DFT results

1. zinc-blende AlAs (F-43m), Mn migration by the interstitial mechanism, path: the lowest for long-range travel, charge +2: HSE (remark: not checked against measurements) lowest principal value of the elastic dipole difference, saddle point minus orientation-averaged ground state (positive = expansive) -0.6 eV, second-largest eigenvalue of the migration dipole tensor P_sad − ⟨Pgs⟩, ground state averaged over its orientations, positive sign for dilation 2.7 eV, largest eigenvalue of ΔPij = Pij(saddle) − ⟨Pij(ground state)⟩ averaged over orientations (positive for lattice expansion) 2.7 eV
2. rutile germanium dioxide, Fe interstitial migration, path: the lowest for long-range travel along one line, charge +2: r²SCAN (remark: a change of spin could lower the barrier; the supercell may bias an open shell's anisotropy; not checked against measurements) lowest principal value of the elastic dipole difference, saddle point minus orientation-averaged ground state (positive = expansive) 1.4 eV, second-largest eigenvalue of the migration dipole tensor P_sad − ⟨Pgs⟩, ground state averaged over its orientations, positive sign for dilation 5.1 eV, largest eigenvalue of ΔPij = Pij(saddle) − ⟨Pij(ground state)⟩ averaged over orientations (positive for lattice expansion) 5.1 eV
3. disilicon dinitride oxide (Cmc21, No. 36), Ar interstitial migration, path: the lowest for long-range travel along one line, charge 0: GGA-PBEsol (remark: not checked against measurements) lowest principal value of the elastic dipole difference, saddle point minus orientation-averaged ground state (positive = expansive) -4.2 eV, second-largest eigenvalue of the migration dipole tensor P_sad − ⟨Pgs⟩, ground state averaged over its orientations, positive sign for dilation 0.7 eV, largest eigenvalue of ΔPij = Pij(saddle) − ⟨Pij(ground state)⟩ averaged over orientations (positive for lattice expansion) 5.8 eV
4. c-boron nitride, V_B-mediated Y_B diffusion, path: the lowest for long-range travel, charge -3: GGA-PBEsol (remark: not checked against measurements) lowest principal value of the elastic dipole difference, saddle point minus orientation-averaged ground state (positive = expansive) -23.7 eV, second-largest eigenvalue of the migration dipole tensor P_sad − ⟨Pgs⟩, ground state averaged over its orientations, positive sign for dilation 4.8 eV, largest eigenvalue of ΔPij = Pij(saddle) − ⟨Pij(ground state)⟩ averaged over orientations (positive for lattice expansion) 25.3 eV
5. zinc-blende indium phosphide, Sb interstitial migration, path: the lowest for long-range travel, charge +1: GGA-PBEsol (remark: a rival form or path lies close; the same calculation in r2SCAN missed its lab check) lowest principal value of the elastic dipole difference, saddle point minus orientation-averaged ground state (positive = expansive) -6.9 eV, second-largest eigenvalue of the migration dipole tensor P_sad − ⟨Pgs⟩, ground state averaged over its orientations, positive sign for dilation -2.8 eV, largest eigenvalue of ΔPij = Pij(saddle) − ⟨Pij(ground state)⟩ averaged over orientations (positive for lattice expansion) 4.7 eV
6. rock-salt zirconium nitride, V_Zr-mediated Sn_Zr diffusion, path: the lowest for long-range travel: GGA-PBEsol (remark: a rival form or path lies close; not checked against measurements) lowest principal value of the elastic dipole difference, saddle point minus orientation-averaged ground state (positive = expansive) 9.4 eV, second-largest eigenvalue of the migration dipole tensor P_sad − ⟨Pgs⟩, ground state averaged over its orientations, positive sign for dilation 13.0 eV, largest eigenvalue of ΔPij = Pij(saddle) − ⟨Pij(ground state)⟩ averaged over orientations (positive for lattice expansion) 29.0 eV
7. cubic boron arsenide (F-43m, No. 216), N interstitial migration, path: the lowest for long-range travel, charge +1: r²SCAN (remark: not checked against measurements) lowest principal value of the elastic dipole difference, saddle point minus orientation-averaged ground state (positive = expansive) -9.1 eV, second-largest eigenvalue of the migration dipole tensor P_sad − ⟨Pgs⟩, ground state averaged over its orientations, positive sign for dilation -4.1 eV, largest eigenvalue of ΔPij = Pij(saddle) − ⟨Pij(ground state)⟩ averaged over orientations (positive for lattice expansion) 9.9 eV
8. cubic scandium oxide, Ag interstitial migration, path: the lowest for long-range travel, charge +1: GGA-PBEsol (remark: a rival form or path lies close; not checked against measurements) lowest principal value of the elastic dipole difference, saddle point minus orientation-averaged ground state (positive = expansive) -1.6 eV, second-largest eigenvalue of the migration dipole tensor P_sad − ⟨Pgs⟩, ground state averaged over its orientations, positive sign for dilation 5.3 eV, largest eigenvalue of ΔPij = Pij(saddle) − ⟨Pij(ground state)⟩ averaged over orientations (positive for lattice expansion) 8.9 eV
9. zinc-blende CdTe (F-43m), B migration by the interstitial mechanism, path: the lowest for long-range travel, charge +3: HSE (remark: not checked against measurements) lowest principal value of the elastic dipole difference, saddle point minus orientation-averaged ground state (positive = expansive) -7.3 eV, second-largest eigenvalue of the migration dipole tensor P_sad − ⟨Pgs⟩, ground state averaged over its orientations, positive sign for dilation -6.5 eV, largest eigenvalue of ΔPij = Pij(saddle) − ⟨Pij(ground state)⟩ averaged over orientations (positive for lattice expansion) -1.9 eV
10. wurtzite beryllium oxide, Ni interstitial migration, path: the lowest for long-range travel within one plane, charge 0: HSE (remark: a rival form or path lies close; not checked against measurements) lowest principal value of the elastic dipole difference, saddle point minus orientation-averaged ground state (positive = expansive) -7.0 eV, second-largest eigenvalue of the migration dipole tensor P_sad − ⟨Pgs⟩, ground state averaged over its orientations, positive sign for dilation -1.0 eV, largest eigenvalue of ΔPij = Pij(saddle) − ⟨Pij(ground state)⟩ averaged over orientations (positive for lattice expansion) 8.4 eV
11. zinc-blende ZnS, Cl interstitial migration, path: the lowest for long-range travel, charge +1: HSE (remark: a rival form or path lies close; not checked against measurements) lowest principal value of the elastic dipole difference, saddle point minus orientation-averaged ground state (positive = expansive) -1.9 eV, second-largest eigenvalue of the migration dipole tensor P_sad − ⟨Pgs⟩, ground state averaged over its orientations, positive sign for dilation -1.3 eV, largest eigenvalue of ΔPij = Pij(saddle) − ⟨Pij(ground state)⟩ averaged over orientations (positive for lattice expansion) 2.2 eV